| Compound | Symmetry | Method | Magnetization M [μB per atom] |
|---|---|---|---|
| tetragonal Fe$_6$Ga$_2$B | P4/mmm | r2SCAN | 1.58 |
| tetragonal NaAlSe$_2$ | I4/mcm | B3LYP | 0.00 |
| tetragonal Sr$_5$Mn$_5$O$_{13}$ | P4/m | r2SCAN+U | 0.00 |
| tetragonal LiSc$_4$O$_5$ | I4/m | r2SCAN+rVV10 | 0.00 |
| orthorhombic Ti$_3$Ta$_2$B$_6$ | Cmmm | r2SCAN | 0.00 |
| tetragonal ScMg$_2$Rh$_3$ | P4/mmm | r2SCAN | 0.00 |
| MoAlB MAB phase | Cmcm | r2SCAN | 0.00 |
| rhombohedral Na$_8$Si$_7$O$_{18}$ | R$\bar{3}$c | r2SCAN | 0.00 |
| orthorhombic LaGeBi | Cmcm | LDA | 0.00 |
| CdIn2Se2S2 | F-43m | r2SCAN+rVV10 | 0.00 |
| monoclinic BiSb$_3$S$_6$ | P2$_1$/m | r2SCAN+rVV10 | 0.00 |
| monoclinic YBiO$_4$ | P2/c | r2SCAN | 0.00 |